DFT results

GGA-PBE run on RbP2BiSe6 (P21) finished: mean distance from the Rb site to its 8 nearest neighbours = 3.717 Å